Compound, Space group, System, Method, Energy of substitution [eV]
ordered Ba0.5Ca0.5TiO3, "Pmm2, orthorhombic", "Pb substituting for Ca, 1 out of 4", PET-OMAD-S (machine-learned potential), 4.13